Simulation summary

crystal & space group & theory & result \\
\hline
cubic Co$_{3}$PtN & Pm$\bar{3}$m & r²SCAN & net magnetization 1.12 μ_B/atom \\
Sc3SiN & P4/mbm & r²SCAN & wavelength at the reflectance minimum 480 nm; R$_{min}$ at the reflectivity dip 36 % \\
monoclinic titanium pyrophosphate & P2$_{1}$ & r²SCAN & mean atomic volume 13.1 Å³ per atom \\
Hf3Ru4Ga & R-3m & r²SCAN & electric field gradient V$_{zz}$ at Ga -0.44 ×10²¹ V/m²; EFG asymmetry parameter η at the Ga site 0.00; magnitude of the Ga quadrupole coupling constant 1.82 MHz; highest-frequency Ga NQR line 0.912 MHz \\
SrMgZnIn2 & I-4m2 & r²SCAN & magnitude of the Mg quadrupole coupling constant 3.47 MHz; highest-frequency Mg NQR line 1.04 MHz; electric field gradient V$_{zz}$ at Zn -0.71 ×10²¹ V/m²; EFG asymmetry parameter η at the Zn site 0.00; magnitude of the Zn quadrupole coupling constant 2.08 MHz; highest-frequency Zn NQR line 0.624 MHz \\
rhombohedral Sc$_{2}$CS & R$\bar{3}$m & r²SCAN & scandium 3d density of states at the Fermi energy per eV per scandium atom 0.032; carbon 2p density of states at the Fermi energy per eV per carbon atom 0.024; sulfur 3p density of states at the Fermi energy per eV per sulfur atom 0.019 \\
CaAu4In & Cmmm & r²SCAN & magnitude of the In quadrupole coupling constant 16.6 MHz; highest-frequency In NQR line 2.68 MHz \\
gamma-lithium beryllium silicate & - & r²SCAN & electric field gradient V$_{zz}$ at Be 0.075 ×10²¹ V/m²; EFG asymmetry parameter η at the Be site 0.59; magnitude of the Be quadrupole coupling constant 0.096 MHz; highest-frequency Be NQR line 0.051 MHz; electric field gradient V$_{zz}$ at Si 0.78 ×10²¹ V/m²; EFG asymmetry parameter η at the Si site 0.55 \\
FrPaBr6 & R-3m & r2SCAN+rVV10 & magnitude of the Br quadrupole coupling constant 55.9 MHz; highest-frequency Br NQR line 28.9 MHz \\
tetragonal Cs$_{3}$Ca$_{2}$I$_{2}$Cl$_{5}$ & I4/mmm & r2SCAN+rVV10 & basal-plane hole effective mass 1.7 m₀ \\
tetragonal LaSc$_{2}$Mg$_{3}$ & P4/mmm & r²SCAN & Sc–Mg nearest-neighbor distance 3.09 angstrom; La–Mg nearest-neighbor distance 3.50 angstrom \\
BeSiSb2 & I-42d & r2SCAN+rVV10 shifted to the HSE06 gap & long-wavelength limit of the optical refractive index n$_{∞}$ 3.39; electronic part of the relative permittivity (ε$_{el}$) 11.5; n(589 nm) 4.14; long-wavelength birefringence 0.027; double refraction for 589 nm light 0.057; photon energy hν at the 1 per micron onset of direct absorption 2.19 eV \\